At the r2SCAN+U+rVV10 level, Ni4(PO4)3 (I-42d) (remark: the magnetic order is undecided) shows a magnetization M of 0.37 μ_B/atom. At the r2SCAN+U level, scheelite-type BaWO4 (I41/a) shows a magnetization M of 0.00 μ_B/atom. At the r2SCAN+rVV10 level, NaMn3Se6 (No. 164) shows a magnetization M of 1.00 μ_B/atom. At the r²SCAN level, alpha-Li3AlH6 shows a magnetization M of 0.00 μ_B/atom. According to r2SCAN+D4, C14H9N2Cl (No. 4) has a magnetization M of 0.00 μ_B/atom. At the r²SCAN level, HfCoGe2 (P4/nmm) shows a magnetization M of 0.00 μ_B/atom. According to r2SCAN+rVV10, TeS2 (R-3m) has a magnetization M of 0.00 μ_B/atom. According to r²SCAN, BaAu2SiSe4 (No. 23) has a magnetization M of 0.00 μ_B/atom. According to r²SCAN, Zr6PdZn (No. 200) (remark: the magnetic order is undecided) has a magnetization M of 0.09 μ_B/atom. At the HSE06 level, Magnéli phase V5O9 (remark: the magnetic order is undecided) shows a magnetization M of 0.50 μ_B/atom. At the r²SCAN level, Cu3Au-type NiPt3 shows a magnetization M of 0.00 μ_B/atom. According to r²SCAN, Li4SrP3 (No. 123) has a magnetization M of 0.00 μ_B/atom. At the LAK level, Mg2ZnP2 (No. 156) shows a magnetization M of 0.00 μ_B/atom. According to GGA-PBEsol, LaVGe3 (P63/mmc) has a magnetization M of 0.00 μ_B/atom. According to GGA-PBEsol, In4GeSb2Te (No. 121) has a magnetization M of 0.00 μ_B/atom. According to r²SCAN, Zn2SnS4 (No. 82) has a magnetization M of 0.00 μ_B/atom.